{"formula": "MgCd2S3", "sg": "P3m1", "xc": "PET-OMAD-S (machine-learned potential)", "remark": "without LO-TO splitting", "top optical phonon [cm⁻¹]": 365}
{"formula": "Sn2SiGe5", "sg": "Cm", "case": "+1% biaxial strain in the (001) plane", "xc": "DFT (PBEsol)", "remark": "without LO-TO splitting", "top optical phonon [cm⁻¹]": 362}
{"formula": "HfYB4", "sg": "P6/mmm", "xc": "PET-OMat-S (machine-learned potential)", "remark": "without LO-TO splitting", "top optical phonon [cm⁻¹]": 747}
{"formula": "TlYS2", "sg": "R-3m", "xc": "DFT (PBEsol)", "remark": "without LO-TO splitting", "top optical phonon [cm⁻¹]": 266}